MgSn$_5$Te$_6$ (C2/m)
functional: DFT-r2SCAN
effective mass of electrons: 0.22 m_e

CsIBr$_2$ (R$\bar{3}$m)
functional: rev-vdW-DF2
effective mass of electrons: 0.73 m_e

ZnIn$_2$Se$_3$S (Cm)
functional: DFT-HSE06
effective mass of electrons: 0.16 m_e

InGaS2 (P63mc), sheet, 3 layers
functional: rev-vdW-DF2
effective mass of electrons: 0.21 m_e

Bi2Sb2STe5 (P2/m)
functional: HSE06+D3
effective mass of electrons: 0.11 m_e

K$_2$HfH$_2$F$_4$ (Amm2)
functional: DFT-HSE06
effective mass of electrons: 0.92 m_e

AuBO$_2$ (C2/c)
functional: r2SCAN+D3(BJ)
effective mass of electrons: 0.76 m_e

TeP$_2$O$_6$ClF (P3)
functional: DFT (LDA)
remark: doubtful
effective mass of electrons: 1.23 m_e